Calculated properties

| formula | symmetry | system | method | remark | result |
|---|---|---|---|---|---|
| a free-standing (0001) film of 10 cation layers cut from wurtzite (P63mc) GaN | - | 2×2 cell, with 3 × (OH⁻ added on the positive face and H⁺ added on the negative face) per 35 Å² cell | one-shot HSE06 on r2SCAN+rVV10 orbitals and geometries | this method missed its lab check; sensitive to the arrangement of H; the k-mesh can miss a band edge | bulk-referenced ionization potential of the positively polarized surface 7.72 eV; ionisation energy from the bulk band edge (polarisation's negative face) 4.64 eV |
| InGaZnO4 in the amorphous state | - | O atom (bonded to 1 In, 1 Ga and 1 Zn; 3.23 Å from the defect) at an O vacancy holding one H (charge -1; as H on metal; the missing O was bonded to 2 In and 2 Zn; nearest metals In at 2.0 Å, Zn at 2.0 Å, In at 2.5 Å, Zn at 2.8 Å and Ga at 3.6 Å) | LAK on r2SCAN geometries | such values missed their lab check; a learned potential made the glass; it may ionize in a larger cell; metals trap two of the electrons, and in HSE06 such forms are almost never as stable as charge +1 | ¹⁷O quadrupole coupling constant (C_Q) 4.87 MHz |
| alpha-quartz silicon dioxide | P3_221, No. 154 | Si-site Zn, total magnetic moment 0 μB for q = 0 and 1 μB for q = -1 | HSE06 + one-dimensional multiphonon theory | a lower electronic state was found; one vibration describes it poorly; near or past the s-wave limit, so it only shows fast capture; such values missed their lab check badly, and real capture can be far faster | direct multiphonon electron capture cross-section at 300 K, charge state 0 1.2e-13 cm²; direct multiphonon electron capture cross-section at 150 K, charge state 0 1.8e-13 cm²; direct multiphonon electron capture cross-section at 450 K, charge state 0 9.4e-14 cm²; electron trapping coefficient at 300 K via direct multiphonon emission, trap charge state 0 prior to capture 2.1e-06 cm³/s; Ea of the electron capture cross section around 300 K, defect initially in charge state 0 -0.02 eV |
| alpha-Al2O3 | R-3c | Zn on Al's site, charge +1, spin 1, about C3 symmetry, nucleus: Al with 6 O at 1.84 to 1.99 Å, 1.99 Å from the atom with the most spin | PBEsol on HSE06 geometries | the isotropic part lacks core polarization | a_iso(²⁷Al) -6.53 MHz; ²⁷Al dipolar hyperfine coupling b (A∥ = a_iso + 2b) 0.18 MHz |
| bulk SiGe (F-43m) in which 1.56% of the germanium sites are occupied by indium (impurity density 3.7×10²⁰ cm⁻³) | - | ordered alloy, periodically repeated neutral dopants, lattice constants fixed at the undoped r2SCAN values, no SOC | TASK on r2SCAN geometries | not checked against measurements | doping-induced valence band edge shift (aligned at the host cores) 0.117 eV; unfolded spectral weight of the valence band maximum 89 %; atom-projected weight of In at the valence band edge EV 4.5 %; energy shift of the bottom of the conduction band on doping, with the cores of the host atoms lined up 0.028 eV; spectral weight retained by the conduction band edge 99 %; In share of the CB edge 0.4 % |
| hydrogenated amorphous silicon carbonitride (SiCN:H) with 39% H (modelled as Si36N22C28H54) | - | one triplet O2 molecule, at one cell's bottleneck, centred 2.04 Å from the nearest atom of the undisturbed glass, closest contact O to H 2.20 Å | rev-vdW-DF2 on r2SCAN+rVV10 geometries | not checked against measurements; the glass is a bond-switching model; the search can miss sites where the gas takes an electron or reacts | permeation barrier (highest point on the lowest-barrier path through the glass, relative to the free gas) 0.30 eV; diffusion energy barrier ΔE_diff (top of the easiest pathway through the glass, with the lowest-energy site as zero) 0.48 eV |
| the gas-phase dissociation PdOCl → PdCl + O | - | - | B2GP-PLYP-D3(BJ)//ωB97X-D3(BJ) | not checked against measurements | bond strength (BDE, 0 K) 2.37 eV |
| gas-phase OH⁺ formation via e⁻ + SnCl2(OH) → SnCl2 + OH⁺ + 2e⁻ | - | - | B2GP-PLYP-D3(BJ)//ωB97X-D3(BJ) | not checked against measurements | thermodynamic threshold energy at 0 K 14.69 eV |
| reaction step from Al(CH3)3F* and RuOF3* to Al(CH3)2F* and RuO(CH3)F3* on the Ru(0001) facet | - | - | harmonic transition-state theory on rev-vdW-DF2 | this method missed its lab check on barriers; a bond is so stretched that an adsorbate may be little more than its pieces; a pose with a barely broken bond is lower; the barrier may be far too high, as the path may not begin at the reactant's lowest pose; the path may not begin at the reactant's pose; only an estimate, as no saddle converged; a reactant or product has no intact minimum | log₁₀(k1/s⁻¹), forward step, per site with θ = 1 for each adsorbed reactant, T = 200 °C -9.2; log₁₀(k1/s⁻¹), forward step, per site with θ = 1 for each adsorbed reactant, T = 300 °C -5.1; log₁₀(k1/s⁻¹), forward step, per site with θ = 1 for each adsorbed reactant, T = 400 °C -2.2 |
| β-trisilicon tetranitride | - | nitrogen–silicon divacancy, N site with Si coordination number 3 and average bond distance 1.73 Å, supercell moment 2 μB for charge +1, 1 μB for charge 0 | DD-r2SCAN + one-dimensional multiphonon theory with HSE06 coupling | the carrier changes its orbital on the way; from an extrapolated curve; such values missed their lab check badly, and real capture can be far faster | direct non-radiative multiphonon capture cross-section for holes at 300 K, defect initially in charge state 0 1e-15 cm² |
| Sb substituting for one Al atom at a depth of 2.3 Å in Al-terminated θ-CuAl2(001) | - | - | RPBE on rescaled rev-vdW-DF2 geometries | the same calculation in rev-vdW-DF2 missed its lab check on pure metals | substitutional impurity formation energy (μ_Sb set by gaseous SbH3 minus 3/2 H2, μ_Al by bulk solid Al) -0.01 eV; E_seg (vs. equivalent site 4.7 Å deep, negative when this site is preferred) 0.06 eV |
| amorphous Ga2O3 | - | Ga atom (neighbours O at 1.83, 1.85, 1.86 and 1.87 Å; nearest metal Ga at 3.09 Å; 4.55 Å from the defect) at an O vacancy (charge +1; the missing O was bonded to 3 Ga; nearest metals Ga at 1.6 Å, Ga at 1.9 Å, Ga at 2.3 Å, Ga at 3.0 Å and Ga at 3.7 Å) | HSE06 on r2SCAN geometries | not checked against measurements; a learned potential made the glass; this method's Ga and In couplings were 30 to 70% too small in two measured radicals; the isotropic part lacks core polarization; this form is never the stable one in HSE06 | A_iso(⁶⁹Ga) 43.0 MHz; principal value of A(⁶⁹Ga) with the smallest magnitude 40.3 MHz; principal ⁶⁹Ga hyperfine coupling constant of intermediate magnitude 40.7 MHz; ⁶⁹Ga hyperfine principal value (largest in magnitude) 47.8 MHz |
| the reactant complex of the gas-phase ligand exchange WOCl4 + Al(C2H5)3 → WO(C2H5)Cl3 + Al(C2H5)2Cl | - | singlet | ωB97X-D3(BJ) | - | S_rel (298 K, 1 bar, separated reactants as zero) -201.3 J/(mol K); Σq_Hirshfeld (atoms of reactant 1) 0.15 e |
| copper (Cu) | Fm-3m, No. 225 | fully relaxed (001)[110] shear deformation | DFT (r2SCAN) | past the first instability in r2SCAN | lowest Christoffel eigenvalue ρv² over all propagation directions at 17.5% shear strain -9.3 GPa |
| H-containing amorphous SiOCN (11 at.% H, simulated as Si40O40N18C10H14) | - | reaction Si-N + NH3 → Si-NH2 + H-N of one molecule with one Si-N bond, for one 1.8 Å Si–N bond chosen for a low-energy transition state, attacked Si bonded to 1 O, 2 N and 1 C, leaving N bonded to 3 Si at 111° and 131° to that bond | PBE0-D3(BJ) on r2SCAN+rVV10 geometries | barely checked against measurements; the glass is a bond-switching model; other bonds change too; probably about 0.2 eV too low, to judge by coupled cluster on molecules; includes the molecule's move from another atom, where it may react more easily | E_act with respect to the molecule's most favorable state next to the bond 0.73 eV |
| bare monoclinic HfO2(-111) | - | ordered monolayer of the phosphonic acid C6H7O3P (R-PO(OH)2 → RPO3H* + H*, R = phenyl, H* on a surface anion), 2.29 molecules per nm², 1 per cell | rev-vdW-DF2 | this kind of calculation missed its lab check; protons moved, so the layer isn't quite the equation's product | d_SAM (top uncoated-surface atom to top adsorbate atom, excl. H) 5.9 Å |